Simulation summary

Within r2SCAN+D3(BJ), Sn₂TiSe₄Te₂ in C2/m (at 6 GPa) is found to have a lowest q = 0 optical phonon frequency ν_opt (minus sign if imaginary) of 44.96 cm^-1.
Within HSE06, the Ca-Cu compound Ca₃Cu₂ in Immm is found to have a lowest q = 0 optical phonon frequency ν_opt (minus sign if imaginary) of 67.58 cm^-1.
the Rh-Ni compound Rh₅Ni in P4/mmm was studied in SevenNet-0 (machine-learned potential), where its lowest q = 0 optical phonon frequency ν_opt (minus sign if imaginary) equals 70.34 cm^-1.
TeSe₂ in R3̄m was studied in rev-vdW-DF2, where its lowest q = 0 optical phonon frequency ν_opt (minus sign if imaginary) equals 89.60 cm^-1.